Calculated properties

rigid-ion Morse (force field) gives CaAl₂TiO₆ [R32] (remark: without LO-TO splitting) a top optical phonon of 879 cm⁻¹.
PBE gives ScGaAlN3 [I4mm] (remark: without LO-TO splitting) a top optical phonon of 698 cm⁻¹.